{"formula": "orthorhombic Cs3Ca2H7", "sg": "Cmmm, No. 65", "xc": "r2SCAN+rVV10", "heat of formation [eV/atom]": -0.49}
{"formula": "monoclinic KNaGe2Br6", "sg": "C2/c, No. 15", "xc": "r2SCAN+rVV10", "heat of formation [eV/atom]": -1.06}
{"formula": "tetragonal Ru2MnSn", "sg": "P4/mmm, No. 123", "xc": "DFT-r2SCAN", "heat of formation [eV/atom]": -0.17}
{"formula": "tetragonal VPd12Al3", "sg": "P4/mmm, No. 123", "xc": "DFT-r2SCAN", "heat of formation [eV/atom]": -0.54}
{"formula": "Y4Ta2Sn3C3", "sg": "C2/c", "xc": "DFT-r2SCAN", "heat of formation [eV/atom]": -0.66}
{"formula": "cubic Tl2MnVF6", "sg": "Fm-3m, No. 225", "xc": "r2SCAN+U", "heat of formation [eV/atom]": -2.59}
{"formula": "monoclinic KGdP2O7·2H2O", "sg": "P21/c, No. 14", "xc": "DFT-r2SCAN", "heat of formation [eV/atom]": -2.23}
{"formula": "monoclinic LiTlIn2I4", "sg": "P2/m, No. 10", "xc": "r2SCAN+rVV10", "heat of formation [eV/atom]": -0.71}
{"formula": "monoclinic Na3PaPu2S6", "sg": "C2/m, No. 12", "xc": "DFT-r2SCAN", "heat of formation [eV/atom]": -1.88}
{"formula": "Ba3YFe2O8", "sg": "P-3m1", "xc": "r2SCAN+U", "heat of formation [eV/atom]": -2.61}
{"formula": "orthorhombic WNi2Rh", "sg": "Pmmn, No. 59", "xc": "DFT-r2SCAN", "heat of formation [eV/atom]": -0.11}
{"formula": "Ti2Co3Sn2", "sg": "R3m", "xc": "DFT-r2SCAN", "heat of formation [eV/atom]": -0.35}
{"formula": "orthorhombic ordered Sr0.5Ca1.5Si", "sg": "Pmc21, No. 26", "xc": "DFT-r2SCAN", "heat of formation [eV/atom]": -0.54}
{"formula": "tetragonal SrAu6Sn2", "sg": "P4/mmm, No. 123", "xc": "DFT-r2SCAN", "heat of formation [eV/atom]": -0.29}
{"formula": "rhombohedral Ba3In2(HPO3)6", "sg": "R-3, No. 148", "xc": "DFT-r2SCAN", "heat of formation [eV/atom]": -2.17}
{"formula": "tetragonal Mg6NiCrO8", "sg": "P4/mmm, No. 123", "xc": "r2SCAN+U", "heat of formation [eV/atom]": -2.63}